First-principles data

1. HfO2 [Pca21], Sc on Hf's site next to Si on Hf's site, charge 0, spin 1/2, about C1 symmetry, nucleus: Hf with 7 O at 2.03 to 2.29 Å, 4.77 Å from the atom with the most spin: DD-PBE0 on HSE06 geometries (remark: a lower, rearranged state exists; the electron may be partly the host's own) net spin on the atom (in its Voronoi cell) 0.000 electrons
2. Hf1 O4 Zr1 [Pc], La-on-Hf substitution neighboring an Y-on-Zr substitution, polar orthorhombic phase, Hf and Zr in alternate (001) planes, charge -1, spin 1/2, about C1 symmetry, nucleus: Hf with 7 O at 2.07 to 2.20 Å, 2.13 Å from the atom with the most spin: r2SCAN on HSE06 geometries (remark: this charge is never the stable one; the defect's images may have set the spin's place) net spin on the atom (in its Voronoi cell) -0.008 electrons